Computed values

## Mo2SSe3, freestanding sheet, both in-plane lattice constants changed by -0.75%
r²SCAN results
remark: doubtful
CBM depth below vacuum: 4.17 eV